formula	space group	case	theory	calculated band-gap energy [eV]
NbV$_{4}$C$_{5}$	I4/mmm	constrained to the Ta$_{4}$NbC$_{5}$ lattice	LDA	0.00